Computed values

Formula, Space group, Method, Result, observed
SnO2, Pnma, HSE06 hybrid DFT, calculated band gap 2.82 eV, SnO2 (P42/mnm): band gap 3.7 eV (n-type)
Al3 Hf2 W1, "R-3m, No. 166", optB86b-vdW, density of states within about 0.2 eV of the Fermi level 0.655 states/eV per atom, -